Simulation summary

Au5Y in No. 216
functional: r²SCAN
G: 27.6 GPa
tensile modulus: 77.3 GPa
Poisson's ratio ν: 0.40
density: 15.3 g/cm³
inverse volume compressibility: 132 GPa
universal elastic anisotropy (AU): 0.04

HfMnFe4 in F-43m
functional: r²SCAN
G: 78.2 GPa
tensile modulus: 197 GPa
Poisson's ratio ν: 0.26
density: 9.45 g/cm³
inverse volume compressibility: 136 GPa
universal elastic anisotropy (AU): 0.07

ordered Mg0.5Zn0.5Au in No. 123
functional: r²SCAN
G: 27.5 GPa
tensile modulus: 76.3 GPa
Poisson's ratio ν: 0.38
density: 12.2 g/cm³
inverse volume compressibility: 110 GPa
universal elastic anisotropy (AU): 5.8

Mo8ScW2 in No. 12
functional: r²SCAN
G: 112 GPa
tensile modulus: 291 GPa
Poisson's ratio ν: 0.30
density: 11.1 g/cm³
inverse volume compressibility: 241 GPa
universal elastic anisotropy (AU): 0.22

Mo2NbVW in No. 11
functional: r²SCAN
G: 91.0 GPa
tensile modulus: 243 GPa
Poisson's ratio ν: 0.34
density: 11 g/cm³
inverse volume compressibility: 246 GPa
universal elastic anisotropy (AU): 0.44

Mg3O11Ta6 in No. 164
functional: r²SCAN
G: 101 GPa
tensile modulus: 260 GPa
Poisson's ratio ν: 0.29
density: 9.38 g/cm³
inverse volume compressibility: 204 GPa
universal elastic anisotropy (AU): 0.14

KCaBe2(BO3)2F in P-31c
functional: r²SCAN
G: 55.6 GPa
tensile modulus: 143 GPa
Poisson's ratio ν: 0.28
density: 2.78 g/cm³
inverse volume compressibility: 104 GPa
universal elastic anisotropy (AU): 1.2

C15H6CuN7S in Pmn21
functional: r2SCAN+rVV10
G: 7.9 GPa
tensile modulus: 20.6 GPa
Poisson's ratio ν: 0.30
density: 1.74 g/cm³
inverse volume compressibility: 16.1 GPa
universal elastic anisotropy (AU): 1.9

S4SrTlV in No. 11
functional: r2SCAN+rVV10
G: 9.4 GPa
tensile modulus: 25.2 GPa
Poisson's ratio ν: 0.33
density: 4.31 g/cm³
inverse volume compressibility: 24.4 GPa
universal elastic anisotropy (AU): 2.8

Ba2In3Pd2 in No. 12
functional: r²SCAN
G: 19.7 GPa
tensile modulus: 52.2 GPa
Poisson's ratio ν: 0.33
density: 7.16 g/cm³
inverse volume compressibility: 48.5 GPa
universal elastic anisotropy (AU): 1.2

C3InY3 in No. 51
functional: r²SCAN
G: 51.7 GPa
tensile modulus: 129 GPa
Poisson's ratio ν: 0.24
density: 5.29 g/cm³
inverse volume compressibility: 83.1 GPa
universal elastic anisotropy (AU): 0.09

ordered Hf0.5Zr0.5Pt2Al in No. 187
functional: r²SCAN
G: 75.9 GPa
tensile modulus: 202 GPa
Poisson's ratio ν: 0.33
density: 13.4 g/cm³
inverse volume compressibility: 196 GPa
universal elastic anisotropy (AU): 0.13

B2Cr2Ir in No. 58
functional: r²SCAN
G: 145 GPa
tensile modulus: 358 GPa
Poisson's ratio ν: 0.24
density: 10.4 g/cm³
inverse volume compressibility: 225 GPa
universal elastic anisotropy (AU): 0.53

BaF6Nb in No. 2
functional: r²SCAN
G: 22.5 GPa
tensile modulus: 57.1 GPa
Poisson's ratio ν: 0.27
density: 4.86 g/cm³
inverse volume compressibility: 40.8 GPa
universal elastic anisotropy (AU): 1.2

Sc4CBi2 in I4/mmm
functional: r²SCAN
G: 40.6 GPa
tensile modulus: 103 GPa
Poisson's ratio ν: 0.27
density: 6.61 g/cm³
inverse volume compressibility: 73.8 GPa
universal elastic anisotropy (AU): 1.0

Bi5La6Sb in No. 12
functional: r2SCAN+rVV10
G: 31.1 GPa
tensile modulus: 78.2 GPa
Poisson's ratio ν: 0.26
density: 7.67 g/cm³
inverse volume compressibility: 53.7 GPa
universal elastic anisotropy (AU): 1.6